Simulation summary

amorphous AlOF, reaction Al* + 3 F* + 2 C2H6(g) → Al vacancy + AlF(C2H5)2(g) + 2 HF(g) at a top Al atom (originally bonded to 4 F and 2 O), in a rebuilt form of the surface, 1.39 nm² cell / RPBE//r2SCAN+rVV10 (remark: r2SCAN+rVV10 missed its lab check on which materials etch; one site of one small amorphous model) / ΔE$_{overall}$ per atom removed 6.84 eV
clean (0001) facet of Ru, reaction HfCpCl3 → C5H4Cl3Hf* + H* (by C-H scission; HfCpCl3 = trichloro(cyclopentadienyl)hafnium), at a gas pressure of 10 Pa, in a 1.01 nm² simulation cell / transition-state theory on optB88-vdW//r2SCAN+rVV10 (remark: r2SCAN+rVV10 missed its lab check on sticking probabilities) / log10 of the back-reaction rate constant in s⁻¹ at 250 °C 7.2 / log10 of the reaction probability at 250 °C 0.0
pseudomorphic Ir overlayer on Mo(110), 1 atomic layer / r2SCAN+rVV10 / surface work function 4.75 eV / closest film–substrate contact to Mo, first film layer 2.61 Å / QTAIM (Bader) charge per atom of the first layer -0.46 e / size of the outermost atomic layer's Hirshfeld spin moment, per atom 0.00 Bohr magnetons / top-layer d-band center, ε$_{d}$ − E$_{F}$ -2.13 eV
InGaZnO$_{4}$ in a low-density amorphous state at 5.53 g/cm³, O atom (bonded to 1 In, 1 Ga and 1 Zn at 1.85 to 2.06 Å), defect-free quenched configuration #4 / LAK on r2SCAN geometries (remark: such values missed their lab check; a learned potential made the glass) / ¹⁷O QCC (C_Q) 4.46 MHz
Al in place of one Mo atom 0.6 Å below the Si-terminated Mo3Si(110) surface / r2SCAN+rVV10 on rescaled rev-vdW-DF2 geometries (remark: the same calculation in rev-vdW-DF2 missed its lab check on pure metals) / ΔE$_{sub}$ (Al from Al(s), Mo to Mo(s)) 0.21 eV / energy change on moving the impurity to this site from an equivalent site 4.1 Å below the surface -0.52 eV
bare W(110), bis(2,4-dimethylpentadienyl)ruthenium adsorbed, 1.13 nm² cell / rev-vdW-DF2//r2SCAN+rVV10 (remark: this method missed its lab check on desorption; crowded by its periodic images; the adsorbed molecule has a nearly broken bond) / adsorption energy for molecular (undissociated) adsorption, negative if favourable -4.59 eV
gas-phase reaction SnI3 → SnI2 + I / ωB97M(2)//PBE0-D3(BJ) / bond dissociation enthalpy at 298 K 98.2 kJ/mol
gas-phase ligand-exchange reaction TiCl$_{4}$ + Si$_{2}$H$_{6}$ → TiHCl$_{3}$ + SiH$_{3}$SiH$_{2}$Cl / CCSD(T)//ωB97X-D3(BJ) (remark: not checked against measurements) / enthalpy change of the reaction at 298 K 89.5 kJ/mol